1. CsCl-type RuSi [Pm-3m]: PET-OMat-S (machine-learned potential) shear modulus (Hill average) 118.1 GPa, Young's modulus (Hill average) 305.8 GPa, elastic constant C11 493.2 GPa, elastic constant C12 126.5 GPa, elastic constant C44 87.30 GPa, Poisson's ratio (Hill average) 0.295